| formula | symmetry | case | functional | result |
|---|---|---|---|---|
| SnSi2CGe2 | Cm, No. 8 | (010) slab, thickness t = 7.4 Å | r²SCAN | CBM depth below vacuum 4.38 eV |
| Al3Ga2InP6 | P31m, No. 157 | - | WC | harmonic mean of the directional hole effective masses 0.308 m_0 |